Simulation summary

crystal, system, theory, remark, "log10 of the upper-bound rate coefficient in s⁻¹ (300 °C, 100 Pa N₂ buffer gas)"
the gas-phase reaction Al(N(CH3)2)2I → Al(N(CH3)2)(CH3N)I + CH3, -, a collision-limit estimate on PBE0-D3(BJ) with Lindemann falloff, not checked against measurements, -12.2
gas-phase reaction Al(CH3O)Cl2 → Al(HCHO)Cl2 + H, -, a collision-limit estimate on PBE0-D3(BJ) with Lindemann falloff, not checked against measurements, -17.4
gas-phase reaction Al(iPr-amd)(CH3)2 → Al(CH3)3 + CH3CH(CH3)NCNCH(CH3)CH3, "iPr-amd: N,N'-diisopropylacetamidinate", transition-state theory on CCSD(T)//PBE0-D3(BJ) with Lindemann falloff, "the same calculation in ωB97M-V missed its lab check on main-group rates; the saddle lies below the separated products; a bond opens before this saddle, over an unknown barrier", -9.6
gas-phase reaction Al(MeCp)(CH3)2 → AlH(CH3)2 + cyclo[C(CH2)CHCHCHCH], -, transition-state theory on ωB97M(2)//PBE0-D3(BJ) with Lindemann falloff, "the same calculation in ωB97M-V missed its lab check on main-group rates; the saddle lies below the separated products; a bond opens before this saddle, over an unknown barrier", -4.6
gas-phase reaction CH3CH2I → C2H5 + I, -, a collision-limit estimate on r2SCAN-D4//PBE0-D3(BJ) with Lindemann falloff, not checked against measurements, -4.4
gas-phase reaction cyclo[C(CH3)(SiH3)CHCHCHCH] → cyclo[C(SiH3)CHCHCHCH] + CH3, -, a collision-limit estimate on ωB97M-V//PBE0-D3(BJ) with Lindemann falloff, not checked against measurements, -8.1
gas-phase reaction CH3NHCCH → CHCNH + CH3, -, a collision-limit estimate on r2SCAN-D4//PBE0-D3(BJ) with Lindemann falloff, not checked against measurements, -4.6
gas-phase reaction Al(C2H5)2Cl → Al(C2H5)(CH2)Cl + CH3, -, a collision-limit estimate on CCSD(T)//PBE0-D3(BJ) with Lindemann falloff, not checked against measurements, -11.8